First-principles data

We ran r²SCAN on Sc3MoN5 in P2/m and found that its density is 4.56 g/cm³, its energy above competing phases is 114 meV/atom, its cohesive energy is 6.12 eV/atom and its states at Fermi level is 0.08 per eV per atom.

We ran r²SCAN with spin-orbit coupling, self-consistent on rhombohedral MnPo2 in R-3m, No. 166 and found that its self-consistent anisotropy constant K in r2SCAN is 24.74 MJ/m³ and its self-consistent anisotropy energy per magnetic atom in r2SCAN is 13.595 meV.

When tetragonal Co2PdZn2 in P4/mmm, No. 123 is calculated with r²SCAN, the calculated band gap is 0.00 eV.

We ran r²SCAN on tetragonal Y2MnFeCo2Si4 in P-4m2, No. 115 (remark: the magnetic order is undecided) and found that its net moment is 0.00 μB per atom.

We ran r²SCAN on Y2AlO4 in I4/mmm and found that its density is 5.64 g/cm³, its energy above competing phases is 260 meV/atom, its cohesive energy is 6.64 eV/atom and its states at Fermi level is 0.22 per eV per atom.

We ran r²SCAN+DMFT at 600 K with a fixed double counting on tetragonal ScTaCo4Al2 in P4/mmm, No. 123 (double counting: fixed, bands: r2scan, kelvin: 600) and found that its magnetic ions' share of the states at the poorer edge of the gap by DMFT, taken as 0 if there is no gap or a wide band sets it is 0.00 %.

When monoclinic Si3O4N2H2 in C2/c, No. 15 is calculated with r²SCAN+rVV10, the calculated band gap is 5.48 eV.

We ran r²SCAN on rhombohedral Hf2Zr2Mo3Mn5 in R-3m, No. 166 and found that its energy of formation is -0.14 eV per atom.

We ran r²SCAN+rVV10 on MgPo in Fm-3m and found that its bulk modulus is 45 GPa.

When monoclinic CdFe2Mo2O10 in P21/c, No. 14 is calculated with r²SCAN+U, the gain of a spin spiral over the lowest collinear order is 1.5 meV per magnetic atom, the twist of the spin spiral is 199 ° per nm, the period of the spin spiral is 18 Å and the angle from collinear of the spiral's nearest spins that turn is 69 °.

We ran GGA-PBEsol on orthorhombic manganese mononitride in Pmn21, No. 31 and found that its density is 6.02 g/cm³.

When monoclinic Cd2Mn3O8 in C2/m, No. 12 is calculated with r²SCAN+U (remark: the magnetic order is undecided), the net moment is 0.69 μB per atom.